r2SCAN0 run on SiO2 (Ia-3) finished: formation energy from the elements = -3.08 eV/atom [expt.: SiO2 (α-tridymite): formation enthalpy -909 kJ/mol, or -3.14 eV/atom]
r2SCAN run on TaLi₂O₃ (No. 2) finished: magnetization M = 0.00 Bohr magnetons per atom
r2SCAN run on Ga₅Ni₆Hf₂ (No. 200) finished: bulk modulus = 171 GPa
r2SCAN run on NiMn₃Si (No. 198) finished: formation energy from the elements = -0.33 eV/atom
r2SCAN run on Mg₂CaP₂ (No. 164) finished: bulk modulus = 61 GPa
r2SCAN+DMFT at 600 K with a fixed double counting run on full-Heusler AlFeCo₂, double counting: fixed, bands: r2scan, kelvin: 600 finished: DMFT magnetic-ion character of the band-edge states (lesser of the two edge values, 0 if there is no gap or a broad band defines it) = 0.00 %, DMFT lasting moment m averaged over the Fe sites = 2.54 μ_B
r2SCAN run on Be₃Co₂Fe₇ (No. 71) finished: formation energy from the elements = -0.03 eV/atom
r2SCAN+rVV10 run on VRuO₅ (No. 9) finished: formation energy from the elements = -1.77 eV/atom
r2SCAN run on CaCuMgVSe4 (P21/m) finished: volume = 21.2 Å^3/atom
r2SCAN run on Ga₂N (No. 17) finished: volume = 14.1 Å^3/atom
r2SCAN+U run on SnMnCu₂O₄ (No. 12) finished: D_calc = 5.78 g/cm3, E_compound − E_competing phases = 50 meV per atom
r2SCAN+rVV10 run on RuCuO₅ (No. 14) finished: theoretical energy gap = 0.08 eV
r2SCAN+U run on Cr(SO4)F (C2/c) finished: D_calc = 3.46 g/cm3, E_compound − E_competing phases = -5 meV per atom
r2SCAN run on NbCuO₄ (No. 13) finished: theoretical energy gap = 0.88 eV
HSE06 with 12% exact exchange run on alpha-Fe2O3 (R-3c), share: 12 finished: HSE06 band gap with 12% exact exchange = 1.93 eV [expt.: band gap 2.1 eV (hematite, n-type)]
r2SCAN run on Bi₂TeO₆ (131) surface (No. 64) finished: surface energy σ = 0.91 J/m2